Relaxed structures from a DFT study of these cases:
- a Si vacancy with added H near the interface of Si3N4 on Si(001)
- a Si vacancy near the interface of Si3N4 on Si(001)

They can include metastable forms and reference structures, such as a clean host or a free molecule. Learned potentials proposed many of the starting structures, and made any amorphous part.

A periodic cell (H19N72Si162, net moment 1 μB), relaxed in r2SCAN:
253
Lattice="11.5491 0 0 0 11.5491 0 0.5542 0.4135 28.1478" pbc="T T T"
N 6.851 3.545 0.017
Si 6.554 8.967 0.035
N 11.391 5.051 0.096
N 6.541 10.654 0.112
H 0.09 6.017 0.277
N 4.029 3.956 0.448
N 4.148 0.248 0.566
Si 9.708 0.468 0.792
Si 9.721 8.482 0.949
Si 9.913 4.572 0.98
Si 2.475 3.474 1.138
Si 5.631 3.808 1.203
Si 2.541 11.531 1.229
Si 2.825 7.719 1.331
Si 5.636 11.425 1.406
Si 5.221 7.833 1.545
Si 9.971 2.37 2.217
Si 2.135 5.661 2.356
Si 9.776 6.397 2.381
Si 5.893 5.805 2.512
Si 9.646 10.2 2.482
Si 5.996 1.921 2.57
Si 2.179 9.634 2.574
Si 2.276 1.81 2.699
Si 5.727 9.678 2.924
Si 8.044 2.143 3.724
Si 0.194 6.039 3.709
Si 0.211 2.13 3.788
Si 7.886 6.03 3.78
Si 0.116 9.858 3.77
Si 3.983 5.751 3.9
Si 7.84 9.822 3.952
Si 4.157 1.91 4.056
Si 3.858 9.706 4.226
Si 0.207 4.083 5.116
Si 7.952 4.051 5.125
Si 0.191 0.198 5.195
Si 7.916 0.242 5.226
Si 0.194 7.899 5.156
Si 4.075 3.901 5.313
Si 3.98 7.671 5.34
Si 7.873 7.859 5.256
Si 4.03 0.094 5.495
Si 9.858 4.017 6.522
Si 9.837 0.141 6.601
Si 2.091 3.99 6.575
Si 6.051 3.988 6.579
Si 2.05 7.801 6.634
Si 5.966 7.787 6.635
Si 9.836 7.819 6.567
Si 6.04 0.142 6.69
Si 2.041 0.161 6.694
Si 9.852 2.105 7.923
Si 9.858 5.897 7.948
Si 2.075 2.106 7.997
Si 6.015 2.094 7.995
Si 2.095 5.879 7.984
Si 6.022 5.869 8.004
Si 2.105 9.725 7.988
Si 6.013 9.715 7.995
Si 9.844 9.73 7.96
Si 4.046 2.09 9.31
Si 7.956 2.085 9.325
Si 4.051 5.881 9.32
Si 4.059 9.717 9.322
Si 11.726 2.091 9.362
Si 0.201 5.863 9.363
Si 7.963 5.861 9.357
Si 0.206 9.694 9.364
Si 7.934 9.692 9.359
Si 0.216 11.667 10.647
Si 4.06 11.671 10.618
Si 7.959 11.684 10.633
Si 4.049 3.984 10.719
Si 4.067 7.783 10.712
Si 7.945 7.759 10.745
Si 0.217 3.983 10.774
Si 7.971 3.956 10.77
Si 0.223 7.759 10.754
Si 6.006 11.716 11.93
Si 9.868 11.609 12.015
Si 2.148 11.683 11.987
Si 2.154 3.972 12.139
Si 5.985 4.004 12.065
Si 5.992 7.746 12.09
Si 9.857 7.722 12.135
Si 2.164 7.757 12.124
Si 9.894 3.903 12.184
Si 6.084 9.791 13.241
Si 5.976 2.05 13.347
Si 2.124 9.772 13.345
Si 2.199 1.997 13.43
Si 9.874 9.704 13.4
Si 10.007 1.885 13.461
Si 5.936 5.843 13.565
Si 9.821 5.819 13.571
Si 2.182 5.851 13.593
Si 4.148 9.935 14.496
Si 7.954 1.921 14.57
Si 7.929 9.68 14.698
Si 4.098 2.14 14.822
Si 11.781 9.636 14.781
Si 0.413 1.682 14.913
Si 7.857 5.77 14.939
Si 11.767 5.759 14.918
Si 4.067 5.882 15.1
Si 4.131 8.183 15.942
Si 7.999 11.638 15.984
Si 4.243 11.712 16.012
Si 7.902 3.657 16.099
Si 11.736 3.687 16.087
Si 11.786 7.748 16.186
Si 7.791 7.809 16.152
Si 4.005 3.803 16.574
Si 0.416 11.192 16.561
H 9.724 9.715 17.107
Si 2.228 8.644 17.199
Si 9.834 3.093 17.322
Si 9.747 8.227 17.341
Si 9.842 0.586 17.375
Si 5.918 8.503 17.444
Si 6.133 11.652 17.414
Si 6.167 3.199 17.641
Si 1.79 3.474 17.747
N 1.544 10.278 17.808
H 2.167 1.166 18.189
N 6.101 10.086 18.202
N 2.787 7.496 18.434
N 6.287 1.533 18.46
N 1.577 1.903 18.566
H 6.364 6.598 18.743
N 5.676 7.345 18.707
N 9.782 4.019 18.874
N 6.621 4.342 18.932
N 1.273 4.686 18.941
H 11.604 7.346 18.867
H 6.806 10.02 18.948
Si 4.171 6.879 19.349
N 3.97 5.152 19.42
Si 1.393 7.447 19.459
Si 9.867 11.199 19.538
Si 9.748 8.753 19.649
N 11.042 9.924 19.619
Si 1.173 10.25 19.603
Si 8.198 4.088 19.667
Si 11.293 4.343 19.761
Si 0.739 1.475 20.063
Si 6.394 1.709 20.216
Si 5.322 4.335 20.165
N 8.648 10.116 20.163
N 10.637 0.936 20.323
Si 2.414 5.017 20.263
N 1.801 8.904 20.348
H 10.011 1.717 20.491
N 7.798 2.645 20.622
N 5.074 2.735 20.676
N 0.459 3.03 20.663
N 1.611 11.612 20.659
N 1.731 6.495 20.788
H 3.993 10.308 20.839
N 9.2 7.792 21
N 8.354 5.079 21.079
N 4.164 7.25 21.134
H 6.025 8.621 21.151
N 10.918 5.162 21.272
Si 2.61 7.887 21.446
N 5.96 0.595 21.504
N 5.735 5.14 21.643
H 6.488 5.814 21.575
Si 8.269 9.233 21.629
Si 9.541 6.197 21.683
N 3.031 4.467 21.796
N 6.548 9.232 21.777
N 3.948 10.446 21.85
Si 8.258 3.628 21.996
Si 4.848 1.834 22.139
Si 11.211 3.578 22.051
Si 2.607 11.53 22.149
Si 4.251 5.782 22.184
N 3.125 1.634 22.323
Si 5.654 10.612 22.295
N 9.756 2.847 22.385
H 11.528 8.856 22.482
Si 2.47 3.173 22.806
H 10.974 11.638 22.785
N 11.267 8.025 23.002
N 2.374 8.179 23.036
N 0.79 3.103 23.208
N 8.921 9.571 23.241
N 9.265 6.45 23.421
N 7.952 3.844 23.712
N 2.055 10.907 23.744
N 8.197 0.985 23.85
N 5.404 2.068 23.799
Si 9.792 8.119 23.82
N 10.856 11.566 23.796
Si 9.08 2.457 23.902
N 4.191 6.013 23.897
Si 1.088 7.49 23.859
N 6.019 10.87 24
N 1.339 5.851 24.066
H 4.391 7.967 24.227
Si 9.197 11.117 24.172
N 3.061 3.581 24.345
Si 2.638 9.321 24.264
Si 6.56 0.926 24.436
H 0.571 5.356 24.511
Si 8.364 5.36 24.479
Si 2.8 5.255 24.727
N 4.266 8.88 24.656
Si 0.772 11.589 24.746
Si 11.966 2.792 24.83
N 7.018 6.338 24.879
Si 4.436 2.838 25.049
Si 5.466 5.688 25
N 10.258 2.552 25.065
N 1.386 8.487 25.263
Si 5.528 9.807 25.275
N 1.274 1.529 25.519
N 10.086 8.431 25.538
N 5.213 4.181 25.767
N 8.791 10.869 25.849
N 11.929 4.131 25.893
N 9.095 4.922 26.008
N 11.883 10.75 26.121
N 6.561 1.045 26.183
Si 10.29 3.763 26.243
Si 11.656 9.07 26.226
N 3.907 1.77 26.302
N 6.967 8.868 26.276
Si 8.807 9.254 26.343
Si 6.748 7.106 26.439
N 2.794 5.371 26.473
N 4.726 10.615 26.513
N 5.167 6.559 26.56
Si 2.289 1.746 26.93
Si 7.985 0.415 27.026
Si 5.02 0.671 26.99
H 4.011 10.077 26.986
Si 4.424 5.095 27.058
Si 1.402 4.607 27.154
H 10.242 3.281 27.622
Si 8.567 5.109 27.679
N 7.767 6.605 27.686
Si 11.99 11.098 27.804
N 9.021 1.344 27.906
N 2.042 3.209 27.931
H 2.99 8.306 28.049
N 11.601 9.269 27.997
N 2.029 11.906 27.984
H 7.755 2.994 28.113
H 8.364 7.333 28.069
N 8.838 9.021 28.053

A periodic cell (H19N72Si162, charge -2, net moment 1 μB), relaxed in r2SCAN:
253
Lattice="11.5491 0 0 0 11.5491 0 0.5542 0.4135 28.1478" pbc="T T T"
N 6.843 3.551 0.012
Si 6.548 8.969 0.038
N 11.382 5.054 0.085
N 6.533 10.657 0.106
H 0.108 6.005 0.299
N 4.024 3.954 0.445
N 4.142 0.248 0.56
Si 9.699 0.472 0.794
Si 9.907 4.58 0.981
Si 9.713 8.485 0.953
Si 2.468 3.479 1.14
Si 5.626 3.812 1.206
Si 2.534 11.535 1.228
Si 2.822 7.729 1.331
Si 5.63 11.43 1.406
Si 5.215 7.837 1.545
Si 9.967 2.38 2.217
Si 2.132 5.67 2.356
Si 9.774 6.406 2.38
Si 5.891 5.81 2.513
Si 9.642 10.211 2.48
Si 5.989 1.928 2.571
Si 2.171 9.644 2.572
Si 2.268 1.816 2.697
Si 5.722 9.684 2.922
Si 8.038 2.154 3.723
Si 0.19 6.043 3.711
Si 0.204 2.137 3.789
Si 7.884 6.037 3.779
Si 0.111 9.866 3.771
Si 3.978 5.762 3.9
Si 7.836 9.832 3.95
Si 4.148 1.922 4.055
Si 3.851 9.715 4.222
Si 0.209 4.09 5.121
Si 7.954 4.061 5.129
Si 0.189 0.206 5.199
Si 7.916 0.252 5.226
Si 0.197 7.907 5.159
Si 4.071 3.912 5.318
Si 3.974 7.684 5.341
Si 7.873 7.87 5.255
Si 4.027 0.103 5.493
Si 9.861 4.025 6.529
Si 9.836 0.15 6.604
Si 2.09 3.993 6.586
Si 6.051 4 6.583
Si 2.047 7.804 6.643
Si 5.96 7.802 6.631
Si 9.837 7.829 6.567
Si 2.04 0.162 6.699
Si 6.037 0.153 6.689
Si 9.859 2.113 7.928
Si 9.862 5.912 7.949
Si 2.084 2.107 8.005
Si 6.017 2.105 7.997
Si 2.1 5.885 7.993
Si 6.02 5.888 8
Si 2.109 9.729 7.995
Si 6.012 9.727 7.995
Si 9.846 9.739 7.96
Si 4.054 2.09 9.321
Si 7.96 2.098 9.328
Si 4.057 5.886 9.326
Si 7.961 5.887 9.348
Si 4.062 9.723 9.332
Si 0.184 2.092 9.37
Si 0.204 5.872 9.37
Si 0.206 9.701 9.369
Si 7.935 9.704 9.36
Si 4.068 11.674 10.635
Si 7.963 11.693 10.637
Si 4.059 3.988 10.728
Si 4.076 7.787 10.723
Si 0.225 11.67 10.659
Si 0.224 3.991 10.777
Si 7.968 3.985 10.753
Si 0.231 7.769 10.765
Si 7.947 7.775 10.755
Si 6.019 11.721 11.942
Si 9.871 11.619 12.019
Si 2.154 11.684 12.005
Si 2.162 3.97 12.146
Si 5.999 4.009 12.07
Si 9.865 7.74 12.147
Si 2.174 7.769 12.135
Si 5.997 7.764 12.105
Si 9.881 3.921 12.161
Si 6.067 9.803 13.27
Si 10.003 1.917 13.437
Si 2.213 2.004 13.443
Si 5.979 2.061 13.355
Si 9.892 9.721 13.424
Si 2.163 9.775 13.369
Si 9.827 5.824 13.57
Si 2.19 5.854 13.594
Si 5.942 5.851 13.568
Si 7.964 1.914 14.569
Si 4.162 10.025 14.563
Si 7.933 9.697 14.706
Si 4.125 2.077 14.835
Si 11.813 9.659 14.797
Si 0.39 1.68 14.883
Si 7.865 5.773 14.946
Si 11.772 5.756 14.922
Si 4.074 5.893 15.103
Si 4.126 8.206 15.935
Si 7.982 11.644 16.012
Si 7.908 3.65 16.098
Si 11.737 3.674 16.08
Si 7.79 7.819 16.156
Si 11.801 7.75 16.184
Si 3.992 11.736 16.181
Si 4.009 3.783 16.54
Si 0.52 11.226 16.564
H 9.739 9.719 17.13
Si 2.234 8.635 17.225
Si 9.84 3.068 17.317
Si 9.755 8.227 17.336
Si 9.878 0.555 17.354
Si 5.903 8.511 17.442
Si 6.049 11.662 17.362
Si 6.158 3.192 17.628
Si 1.799 3.455 17.736
N 1.531 10.203 17.874
H 2.178 1.165 18.177
N 6.077 10.098 18.184
N 6.268 1.534 18.45
N 2.788 7.483 18.462
N 1.599 1.898 18.588
H 6.362 6.601 18.734
N 5.678 7.353 18.721
N 9.785 4.006 18.876
N 6.622 4.337 18.93
N 1.279 4.672 18.94
H 11.601 7.331 18.889
H 6.816 10.053 18.897
N 3.976 5.145 19.431
Si 4.175 6.873 19.353
Si 1.392 7.435 19.475
Si 9.866 11.191 19.527
Si 9.742 8.745 19.646
Si 1.162 10.217 19.626
Si 8.199 4.077 19.657
N 11.03 9.912 19.679
Si 11.296 4.332 19.754
Si 0.741 1.463 20.061
Si 6.385 1.7 20.194
Si 5.329 4.327 20.16
N 8.632 10.108 20.153
N 10.635 0.93 20.322
Si 2.417 5 20.257
H 10.01 1.72 20.441
N 1.786 8.88 20.393
N 7.791 2.635 20.619
N 5.072 2.73 20.678
N 0.457 3.02 20.666
N 1.599 11.595 20.677
N 1.73 6.47 20.8
H 3.976 10.275 20.85
N 9.193 7.785 21.004
N 8.351 5.07 21.075
N 4.164 7.234 21.148
H 6.034 8.637 21.12
N 10.914 5.154 21.27
N 5.954 0.589 21.498
Si 2.605 7.856 21.462
N 5.74 5.125 21.648
H 6.482 5.809 21.575
Si 8.265 9.231 21.618
Si 9.535 6.188 21.676
N 3.032 4.451 21.799
N 6.543 9.223 21.782
N 3.944 10.436 21.858
Si 8.25 3.62 21.988
Si 11.206 3.571 22.045
Si 4.845 1.827 22.131
Si 2.6 11.519 22.148
Si 4.252 5.763 22.181
N 3.123 1.623 22.329
Si 5.651 10.608 22.287
N 9.751 2.844 22.386
H 11.528 8.828 22.451
Si 2.465 3.161 22.804
H 10.972 11.632 22.781
N 11.267 8.022 23.009
N 2.377 8.159 23.054
N 0.783 3.098 23.208
N 8.915 9.568 23.237
N 9.26 6.445 23.419
N 7.945 3.839 23.709
N 8.192 0.982 23.847
N 5.401 2.064 23.796
Si 9.786 8.116 23.813
N 2.052 10.896 23.75
N 10.852 11.562 23.793
Si 9.074 2.455 23.898
N 4.188 6 23.895
Si 1.083 7.485 23.869
N 6.015 10.866 23.996
N 1.331 5.844 24.072
H 4.392 7.966 24.22
Si 9.192 11.112 24.166
N 3.054 3.572 24.346
Si 2.635 9.312 24.269
Si 6.555 0.921 24.43
H 0.565 5.344 24.513
Si 8.359 5.355 24.474
Si 2.796 5.247 24.723
N 4.264 8.871 24.664
Si 0.767 11.582 24.744
Si 11.958 2.785 24.828
N 7.012 6.332 24.875
Si 4.432 2.832 25.045
Si 5.461 5.68 24.998
N 10.25 2.546 25.065
N 1.38 8.482 25.273
Si 5.527 9.804 25.272
N 1.268 1.524 25.516
N 10.079 8.428 25.535
N 5.209 4.174 25.765
N 8.785 10.866 25.844
N 11.921 4.123 25.893
N 9.089 4.917 26.004
N 11.873 10.749 26.121
N 6.556 1.043 26.177
Si 10.282 3.757 26.243
Si 11.647 9.069 26.23
N 3.902 1.764 26.296
N 6.961 8.866 26.267
Si 8.8 9.252 26.339
Si 6.742 7.105 26.433
N 2.789 5.367 26.469
N 4.721 10.613 26.508
N 5.163 6.552 26.556
Si 2.284 1.744 26.926
Si 7.98 0.415 27.022
Si 5.016 0.667 26.988
H 4.015 10.072 26.988
Si 4.419 5.09 27.055
Si 1.397 4.604 27.151
H 10.233 3.281 27.622
Si 8.564 5.111 27.677
N 7.766 6.608 27.675
Si 11.982 11.1 27.805
N 9.018 1.345 27.896
N 2.04 3.207 27.923
H 2.988 8.318 28.048
N 8.831 9.024 28.049
N 11.592 9.269 27.997
N 2.024 11.906 27.977
H 7.744 2.999 28.109
H 8.355 7.337 28.066

A periodic cell (H19N72Si162, charge -1), relaxed in r2SCAN:
253
Lattice="11.5491 0 0 0 11.5491 0 0.5542 0.4135 28.1478" pbc="T T T"
N 6.864 3.535 0.027
Si 6.559 8.951 0.031
N 11.403 5.032 0.103
N 6.556 10.639 0.118
H 0.112 5.995 0.282
N 4.038 3.933 0.464
N 4.157 0.226 0.571
Si 9.715 0.461 0.789
Si 9.917 4.569 0.979
Si 9.717 8.474 0.959
Si 2.482 3.456 1.144
Si 5.642 3.799 1.21
Si 2.549 11.517 1.233
Si 2.821 7.721 1.326
Si 5.647 11.415 1.406
Si 5.216 7.834 1.541
Si 9.968 2.371 2.211
Si 2.131 5.661 2.345
Si 9.773 6.398 2.377
Si 5.889 5.808 2.506
Si 9.638 10.207 2.478
Si 5.996 1.916 2.573
Si 2.171 9.634 2.573
Si 2.271 1.801 2.703
Si 5.722 9.678 2.925
Si 8.041 2.159 3.721
Si 0.19 6.055 3.701
Si 0.205 2.145 3.783
Si 7.878 6.049 3.771
Si 0.107 9.88 3.763
Si 3.973 5.769 3.89
Si 7.832 9.845 3.948
Si 4.151 1.927 4.054
Si 3.848 9.73 4.219
Si 0.193 4.104 5.107
Si 7.939 4.075 5.115
Si 0.179 7.924 5.142
Si 0.174 0.22 5.19
Si 7.902 0.266 5.223
Si 7.861 7.885 5.241
Si 4.058 3.923 5.303
Si 3.96 7.697 5.322
Si 4.014 0.118 5.492
Si 9.841 4.051 6.513
Si 9.82 0.173 6.597
Si 2.073 4.025 6.565
Si 6.033 4.026 6.563
Si 2.032 7.842 6.617
Si 5.943 7.835 6.603
Si 9.821 7.856 6.55
Si 2.022 0.197 6.688
Si 6.022 0.18 6.682
Si 9.828 2.142 7.914
Si 9.833 5.942 7.928
Si 2.053 2.146 7.988
Si 5.992 2.138 7.981
Si 2.069 5.926 7.963
Si 5.988 5.927 7.963
Si 2.08 9.764 7.978
Si 5.985 9.754 7.976
Si 9.82 9.764 7.95
Si 4.024 2.146 9.297
Si 7.928 2.137 9.315
Si 7.918 5.938 9.308
Si 11.724 5.925 9.34
Si 4.026 5.95 9.287
Si 7.9 9.735 9.34
Si 4.034 9.77 9.309
Si 11.7 2.14 9.351
Si 11.729 9.74 9.355
Si 4.035 0.178 10.602
Si 7.913 0.175 10.612
Si 11.734 0.168 10.634
Si 4.021 4.062 10.681
Si 7.904 4.051 10.709
Si 11.731 4.051 10.743
Si 4.036 7.841 10.7
Si 7.904 7.812 10.731
Si 11.744 7.811 10.749
Si 5.971 0.206 11.931
Si 2.122 0.197 11.967
Si 5.943 4.061 12.039
Si 9.821 11.667 11.984
Si 2.13 4.071 12.09
Si 9.814 4.055 12.095
Si 2.137 7.824 12.121
Si 5.955 7.797 12.082
Si 9.819 7.799 12.12
Si 9.828 2.046 13.293
Si 5.896 2.108 13.323
Si 2.119 9.844 13.336
Si 6.033 9.829 13.255
Si 2.176 2.103 13.353
Si 9.849 9.774 13.399
Si 2.158 5.921 13.593
Si 5.897 5.887 13.55
Si 9.799 5.916 13.573
Si 7.868 2.002 14.548
Si 4.116 9.986 14.549
Si 11.772 2.053 14.616
Si 7.894 9.732 14.694
Si 4.039 2.147 14.811
Si 11.788 9.82 14.773
Si 7.82 5.829 14.921
Si 11.753 5.936 14.941
Si 4.046 5.869 15.106
Si 4.149 8.162 15.933
Si 7.88 11.707 15.953
Si 11.725 0.248 16.072
Si 7.86 3.727 16.093
Si 11.705 3.848 16.082
Si 3.984 11.755 16.071
Si 7.788 7.849 16.154
Si 11.854 7.953 16.225
Si 3.943 3.76 16.594
H 9.639 9.787 17.106
Si 9.747 0.701 17.314
Si 9.805 3.168 17.286
Si 9.763 8.301 17.302
Si 2.387 8.565 17.36
Si 5.988 11.677 17.381
Si 5.904 8.498 17.457
Si 6.14 3.201 17.637
H 2.256 10.927 17.711
Si 1.694 3.274 17.764
N 2.173 10.063 18.245
N 6.072 10.104 18.164
N 1.3 1.761 18.428
N 6.262 1.526 18.453
N 2.756 7.353 18.545
N 5.648 7.343 18.733
H 6.367 6.625 18.787
N 9.796 4.004 18.88
N 6.634 4.318 18.943
N 1.297 4.59 18.947
H 11.566 7.202 18.928
H 6.81 10.076 18.878
Si 4.17 6.8 19.404
N 11.142 9.915 19.446
Si 9.943 11.18 19.448
N 4.003 5.074 19.453
Si 1.348 7.315 19.552
Si 9.841 8.732 19.607
Si 8.216 4.062 19.666
Si 1.281 10.158 19.743
Si 11.325 4.255 19.776
Si 0.733 1.414 19.991
N 8.748 10.082 20.113
Si 6.406 1.676 20.211
Si 5.356 4.284 20.19
N 10.642 0.859 20.347
Si 2.439 4.891 20.268
N 1.633 8.736 20.541
H 10.013 1.624 20.565
N 7.809 2.62 20.622
N 5.092 2.69 20.698
N 0.486 2.953 20.704
N 1.616 11.563 20.737
N 1.74 6.338 20.85
H 3.998 10.235 20.861
N 9.296 7.772 20.978
H 6.118 8.649 21.047
N 8.371 5.056 21.08
N 4.16 7.166 21.181
N 10.931 5.092 21.286
N 5.987 0.558 21.51
Si 2.583 7.736 21.521
H 6.502 5.777 21.603
Si 8.345 9.222 21.583
N 5.77 5.081 21.674
Si 9.578 6.159 21.672
N 6.618 9.219 21.73
N 3.074 4.372 21.822
N 3.978 10.394 21.872
Si 8.275 3.601 21.995
Si 11.233 3.517 22.068
Si 4.87 1.79 22.152
Si 4.271 5.695 22.207
Si 2.631 11.481 22.18
Si 5.689 10.569 22.281
N 3.158 1.574 22.373
N 9.765 2.804 22.396
H 11.592 8.738 22.437
Si 2.485 3.105 22.836
H 11.007 11.614 22.789
N 11.307 7.982 23.049
N 2.415 8.081 23.112
N 0.803 3.057 23.243
N 8.959 9.55 23.222
N 9.269 6.433 23.411
N 7.967 3.821 23.716
N 5.432 2.034 23.813
Si 9.813 8.095 23.815
N 2.084 10.845 23.782
N 10.883 11.544 23.802
N 8.213 0.951 23.855
Si 9.086 2.429 23.909
N 4.207 5.947 23.917
Si 1.105 7.436 23.924
N 6.045 10.822 23.997
N 1.347 5.794 24.103
H 4.424 7.927 24.239
Si 9.224 11.089 24.165
Si 2.662 9.26 24.299
Si 6.579 0.882 24.434
N 3.072 3.527 24.378
H 0.58 5.281 24.525
Si 8.378 5.341 24.471
Si 2.816 5.201 24.744
N 4.293 8.828 24.692
Si 0.795 11.544 24.755
Si 11.966 2.743 24.854
N 7.028 6.31 24.887
Si 5.483 5.642 25.015
N 10.256 2.516 25.084
Si 4.459 2.797 25.062
N 1.406 8.439 25.321
Si 5.55 9.774 25.279
N 1.284 1.485 25.538
N 10.095 8.399 25.545
N 5.234 4.139 25.79
N 8.808 10.84 25.847
N 11.932 4.081 25.921
N 9.107 4.907 26.008
N 11.885 10.717 26.133
N 6.574 1.008 26.183
Si 11.662 9.039 26.247
N 3.922 1.732 26.313
Si 10.288 3.735 26.252
N 6.979 8.843 26.282
Si 8.819 9.227 26.344
Si 6.757 7.079 26.443
N 2.807 5.333 26.49
N 4.748 10.579 26.523
N 5.182 6.52 26.573
Si 2.303 1.716 26.936
Si 5.035 0.636 26.995
H 4.021 10.045 26.979
Si 8 11.938 27.021
Si 4.436 5.06 27.068
Si 1.412 4.574 27.165
H 10.217 3.271 27.636
Si 8.58 5.096 27.677
N 7.777 6.59 27.694
Si 11.997 11.077 27.81
N 9.029 1.326 27.9
N 2.054 3.179 27.943
H 2.988 8.316 28.044
N 11.603 9.251 28.018
N 2.038 11.88 27.992
H 7.759 2.981 28.116
H 8.376 7.32 28.068
N 8.843 9.003 28.057
